Calculated properties

With r²SCAN+rVV10, we obtain for the band of the antisymmetric W-F stretch of F bonded to Ru and W (the higher in wavenumber of 2 such; one mode per cell) at the reacting site after the step WF6 → WF5* + F* on bare (0001)-oriented Ru (computational cell 1.0 nm² in area) (remark: not checked against measurements; the product may have lower forms) an out-of-plane IR intensity per cell of 0.0 km/mol.

With r²SCAN+rVV10, we obtain for the band of the bend of OH bonded to two Hf (mixed with the Hf-O stretch of OH bonded to two Hf; the 4th highest in wavenumber of 4 such; one mode per cell) at the reacting site after the step O-H* + O-Hf(OH)3* → (O)2Hf(OH)2* + H2O (earlier: HfCl4 binds at O-H and loses Cl as HCl, then H2O replaces the grafted group's Cl with OH, releasing HCl (three times)) on hydroxylated monoclinic HfO2(-111), with 2.3 terminal OH and 2.3 bridging OH per nm² (1.3 nm² cell) (remark: not checked against measurements; the product may have lower forms; less sure, as it couples to atoms that were held) an out-of-plane IR intensity per cell of 11 km/mol.

With r²SCAN+rVV10, we obtain for the band of the Hf-Cl stretch of Cl bonded to Hf (one mode per cell) at the reacting site after the step Zr-O-H* + HfCl4 → Zr-O-HfCl3* + HCl (earlier: ZrCl4 binds at O-H and loses Cl as HCl, then H2O replaces the grafted group's Cl with OH, releasing HCl (three times)) on α-cristobalite SiO<sub>2</sub>(101) slab bearing 4.9 single silanols (≡Si-OH) per square nanometer of surface (computational cell 1.6 nm² in area) (remark: not checked against measurements; the product may have lower forms; less sure, as it couples to atoms that were held) an out-of-plane IR intensity per cell of 0.0 km/mol.

Calculations on the band of the bend of NH bonded to three Al (mixed with the Mo-O stretch of O bonded to Mo; the lower in wavenumber of 2 such; one mode per cell) at the reacting site after the step N-H* + MoO2Cl2 → N-MoO2Cl* + HCl on AlN(10-10) with 1 ML NH<sub>2</sub> atop surface Al and 1 ML H atop surface N (one per site) (computational cell 0.9 nm² in area) with rev-vdW-DF2 (remark: not checked against measurements; the product may have lower forms) yield an out-of-plane IR intensity per cell of 22 km/mol.

With DFT-PBEsol, we obtain for the band of the bend of SiH bonded to three Si (4 modes per cell) at the reacting site after the step SiHCl3(g) → SiHCl2* + Cl* (at two neighbouring top atoms (bare Si and bare Si)) on H-terminated Si(111) (apart from the reaction site) (computational cell 1.2 nm² in area) (remark: not checked against measurements; the product may have lower forms; rough, from few k-points) a total in-plane IR intensity per cell (both components added) of 1200 km/mol.

Calculations on the band of the antisymmetric Mo-C stretch of C bonded to Mo and O (mixed with the skeletal bend at C bonded to Mo and O; 2 modes per cell) at the reacting site after the step Mo(CO)6 → Mo(CO)5* + CO* on bare (110)-oriented W (computational cell 1.1 nm² in area) with rev-vdW-DF2 (remark: not checked against measurements; the product may have lower forms) yield an out-of-plane IR intensity per cell of 0.7 km/mol.

Calculations on the band of the bend of CH bonded to two C and Ru (mixed with the C-C stretch of CH2 bonded to two C; the 7th highest in wavenumber of 7 such; 3 modes per cell) at the reacting site after the step Ru(chd)(CO)3 → Ru(chd)(CO)2* + CO (chd = 1,3-cyclohexadiene) on β-Si3N4(0001) with 6.0 NH2 and 6.0 NH per nm² (1.5 nm² cell) with rev-vdW-DF2 (remark: not checked against measurements; the product may have lower forms) yield an out-of-plane IR intensity per cell of 33 km/mol.

Calculations on the band of the umbrella of CH3 bonded to three Mo (mixed with the antisymmetric deformation of CH3 bonded to three Mo; one mode per cell) at the reacting site after the step AlMe2(OiPr) → AlMe(OiPr)* + Me* on bare (110)-oriented Mo (computational cell 1.1 nm² in area) with rev-vdW-DF2 (remark: not checked against measurements; the product may have lower forms) yield an out-of-plane IR intensity per cell of 8.3 km/mol.